bcc Fe | PBE+rVV10L | magnetic moment 2.16 μB/atom [measured: saturation moment per atom 2.2 μB (bcc)]
orthorhombic MgSiN2 | HSE06@PBE | computed largest E_g near the Fermi energy 5.353 eV | computed occupied-unoccupied gap 5.353 eV [measured: band gap 5.6 eV (X-ray emission and absorption)]
monoclinic Si3CGe2 (Cm) | DFT-PBEsol | unit-cell edge length a 6.296 angstrom | cell length b 10.94 angstrom | unit-cell parameter c 3.599 angstrom
tetragonal ordered CsBr0.5Cl0.5 (P4/mmm) | DFT-r2SCAN | direction-averaged optical dielectric constant 2.779 | polarization-averaged long-wavelength refractive index 1.667 | double refraction (n_e − n_o) 0.002